DFT results

r²SCAN gives HfTaFe₄ in No. 164 a ρ of 11.51 g cm⁻³, an average nearest-neighbour interatomic distance of 2.575 Å, a cell parameter a of 4.915 Å, a lattice parameter c of 8.036 Å and an average distance from the Ta site to its 16 nearest neighbors of 2.898 Å.

r²SCAN gives Hf₂CN in No. 12 a ρ of 13.29 g cm⁻³, an average nearest-neighbour interatomic distance of 2.271 Å, a cell parameter a of 10.73 Å, a lattice parameter b of 3.236 Å, a lattice parameter c of 5.600 Å and an angle β between the conventional lattice vectors a and c of 99.99 deg.

r²SCAN predicts that Ti₄InAs₃ in No. 194 has a ρ of 6.001 g cm⁻³, an average nearest-neighbour interatomic distance of 2.581 Å, a cell parameter a of 3.596 Å, a lattice parameter c of 26.25 Å and an average distance from the As site to its 6 nearest neighbors of 2.551 Å.

r²SCAN predicts that TlAg₂BiCl₆ in No. 148 has a ρ of 4.477 g cm⁻³, an average nearest-neighbour interatomic distance of 2.779 Å, a cell parameter a of 6.938 Å and an average distance from the Ag site to its 3 nearest neighbors of 2.737 Å.

r²SCAN predicts that Ga4NAs2Sb in R3m has a ρ of 5.509 g cm⁻³, an average nearest-neighbour interatomic distance of 2.294 Å, a cell parameter a of 3.906 Å, a lattice parameter c of 38.63 Å and an average first-shell bond length around the Ga site of 2.404 Å.

GGA-PBEsol gives La3Ga in P4/mmm a ρ of 6.756 g cm⁻³, an average nearest-neighbour interatomic distance of 3.299 Å, a cell parameter a of 3.726 Å, a lattice parameter c of 8.613 Å and an average first-shell bond length around the La site of 3.570 Å.

r²SCAN predicts that RhCu₇ in No. 225 (+2% isotropic strain within the (001) plane) has a ρ of 9.529 g cm⁻³, an average nearest-neighbour interatomic distance of 2.545 Å, a d_min(Rh–first shell) of 2.545 Å, a longest Rh bond length in the first coordination shell of 2.608 Å and a (001) out-of-plane strain of -3.002 %.

r²SCAN predicts that Sr₃CoZnO₆ in No. 167 (AFM, alternating (0001) planes) has a ρ of 5.660 g cm⁻³ and an average nearest-neighbour interatomic distance of 2.096 Å.

r²SCAN gives Sn₈Ge₃C₅ in No. 6 a ρ of 6.641 g cm⁻³, an average nearest-neighbour interatomic distance of 2.193 Å, a cell parameter a of 9.154 Å, a lattice parameter b of 3.123 Å, a lattice parameter c of 11.56 Å and an angle β between the conventional lattice vectors a and c of 111.7 deg.

r²SCAN predicts that V7Mo in P4/mmm has a ρ of 6.925 g cm⁻³, an average nearest-neighbour interatomic distance of 2.599 Å, a cell parameter a of 4.251 Å, a lattice parameter c of 6.004 Å and an average first-shell bond length around the V site of 2.722 Å.

HSE gives Zn₃HgSe₂Te₂ in No. 38 a ρ of 6.112 g cm⁻³, an average nearest-neighbour interatomic distance of 2.563 Å, a cell parameter a of 4.278 Å, a lattice parameter b of 8.527 Å, a lattice parameter c of 12.06 Å and an average distance from the Zn site to its 4 nearest neighbors of 2.586 Å.

GGA-PBEsol predicts that Hg₃MgSTe₃ in No. 160 has a ρ of 6.765 g cm⁻³, an average nearest-neighbour interatomic distance of 2.706 Å, a cell parameter a of 4.490 Å, a lattice parameter c of 43.91 Å and an average distance from the Mg site to its 4 nearest neighbors of 2.768 Å.

GGA-PBEsol gives LiLaO₂ in No. 129 a ρ of 5.196 g cm⁻³, an average nearest-neighbour interatomic distance of 2.157 Å, a cell parameter a of 3.515 Å, a lattice parameter c of 9.203 Å and an average first-shell bond length around the La site of 2.126 Å.

r²SCAN gives NaCuH₂S₂ in No. 6 a ρ of 2.640 g cm⁻³, an average nearest-neighbour interatomic distance of 1.713 Å, a cell parameter a of 4.043 Å, a lattice parameter b of 4.095 Å, a lattice parameter c of 5.825 Å and an angle β between the conventional lattice vectors a and c of 95.30 deg.

r²SCAN predicts that Sn3Si3C8 in R3m has a ρ of 5.207 g cm⁻³, an average nearest-neighbour interatomic distance of 1.897 Å, a cell parameter a of 3.256 Å, a lattice parameter c of 55.91 Å and an average distance from the Sn site to its 4 nearest neighbors of 2.107 Å.

r²SCAN gives Cd5Mg2Se2Te5 in R3m a ρ of 5.086 g cm⁻³, an average nearest-neighbour interatomic distance of 2.754 Å, a cell parameter a of 4.527 Å, a lattice parameter c of 77.62 Å and an average distance from the Mg site to its 4 nearest neighbors of 2.748 Å.

GGA-PBEsol predicts that barium cuprate in No. 65 has a ρ of 6.500 g cm⁻³, an average nearest-neighbour interatomic distance of 2.135 Å, a cell parameter a of 5.615 Å, a lattice parameter b of 11.50 Å, a lattice parameter c of 3.685 Å and an average distance from the Ba site to its 8 nearest neighbors of 2.756 Å.

r²SCAN gives Cd₅Pb₂Se₇ in No. 160 a ρ of 5.735 g cm⁻³, an average nearest-neighbour interatomic distance of 2.696 Å, a cell parameter a of 4.368 Å, a lattice parameter c of 80.39 Å and an average distance from the Pb site to its 4 nearest neighbors of 2.955 Å.

r²SCAN+D3(BJ) gives GaSe3 in Cmcm a ρ of 5.527 g cm⁻³, an average nearest-neighbour interatomic distance of 2.635 Å, a cell parameter a of 3.699 Å, a lattice parameter b of 27.02 Å, a lattice parameter c of 3.687 Å and an average distance from the Ga site to its 9 nearest neighbors of 3.022 Å.

r²SCAN predicts that La₄Y₂Ge₃Se₃ in No. 12 has a ρ of 5.768 g cm⁻³, an average nearest-neighbour interatomic distance of 2.995 Å, a cell parameter a of 7.483 Å, a lattice parameter b of 12.93 Å, a lattice parameter c of 7.511 Å and an angle β between the conventional lattice vectors a and c of 109.7 deg.

GGA-PBEsol gives Mn₃FeNi₄ in No. 139 a ρ of 8.127 g cm⁻³, an average nearest-neighbour interatomic distance of 2.487 Å, a cell parameter a of 3.796 Å, a lattice parameter c of 12.92 Å and an average distance from the Fe site to its 12 nearest neighbors of 2.552 Å.

r²SCAN gives SnSi₂O₆ in No. 21 (ordered, space group C222, 33% unlike pairs) a ρ of 3.151 g cm⁻³, an average nearest-neighbour interatomic distance of 1.682 Å, a cell parameter a of 5.149 Å, a lattice parameter b of 9.116 Å and a lattice parameter c of 12.17 Å.

r²SCAN predicts that Sb₃Al₅PAs₇ in No. 6 has a ρ of 4.345 g cm⁻³, an average nearest-neighbour interatomic distance of 2.480 Å, a cell parameter a of 6.749 Å, a lattice parameter b of 4.058 Å, a lattice parameter c of 14.73 Å and an angle β between the conventional lattice vectors a and c of 90.62 deg.

GGA-PBEsol gives TlAsH₄ in No. 5 a ρ of 5.266 g cm⁻³, an average nearest-neighbour interatomic distance of 1.762 Å, a cell parameter a of 6.607 Å, a lattice parameter b of 4.597 Å, a lattice parameter c of 6.103 Å and an angle β between the conventional lattice vectors a and c of 105.4 deg.

In experiments on HgSe (tiemannite, F-43m), the density is 8.19 g/cm³. GGA-PBEsol gives mercury selenide in No. 194 a ρ of 8.268 g cm⁻³, an average nearest-neighbour interatomic distance of 2.632 Å, a cell parameter a of 4.559 Å and an average distance from the Se site to its 3 nearest neighbors of 2.632 Å.

r²SCAN gives Ti₃Ru₄Ni₂Al₃ in No. 164 (ordered, space group P3̄m1, 33% unlike pairs) a ρ of 7.657 g cm⁻³, an average nearest-neighbour interatomic distance of 2.561 Å, a cell parameter a of 4.241 Å and a lattice parameter c of 10.39 Å.

r²SCAN predicts that TiCo2Al in P4/mmm has a ρ of 6.603 g cm⁻³, an average nearest-neighbour interatomic distance of 2.505 Å, a cell parameter a of 2.934 Å, a lattice parameter c of 5.629 Å and an average distance from the Co site to its 13 nearest neighbors of 2.653 Å.

GGA-PBEsol predicts that EuAg2Ga2 in I4/mmm has a ρ of 8.382 g cm⁻³, an average nearest-neighbour interatomic distance of 2.692 Å, a cell parameter a of 4.327 Å, a lattice parameter c of 10.73 Å and an average distance from the Eu site to its 16 nearest neighbors of 3.374 Å.

r²SCAN predicts that AgPAsN in No. 24 has a ρ of 5.671 g cm⁻³, an average nearest-neighbour interatomic distance of 2.031 Å, a cell parameter a of 4.959 Å, a lattice parameter b of 6.249 Å, a lattice parameter c of 8.609 Å and an average distance from the Ag site to its 6 nearest neighbors of 2.747 Å.

r²SCAN predicts that Ag₄IrPtNi₂Al₈ in No. 42 has a ρ of 7.970 g cm⁻³, an average nearest-neighbour interatomic distance of 2.572 Å, a cell parameter a of 5.578 Å, a lattice parameter b of 8.579 Å, a lattice parameter c of 20.07 Å and an average first-shell bond length around the Ag site of 2.917 Å.

r²SCAN predicts that HZn₂PS₅ in No. 2 has a ρ of 2.906 g cm⁻³, an average nearest-neighbour interatomic distance of 1.945 Å, a cell parameter a of 6.279 Å, a lattice parameter b of 7.083 Å, a lattice parameter c of 8.742 Å and an average first-shell bond length around the S site of 1.913 Å.

GGA-PBEsol predicts that PdNi₆Co₂In₃ in No. 156 has a ρ of 9.842 g cm⁻³, an average nearest-neighbour interatomic distance of 2.495 Å, a cell parameter a of 4.164 Å, a lattice parameter c of 10.35 Å and an average distance from the Co site to its 14 nearest neighbors of 2.729 Å.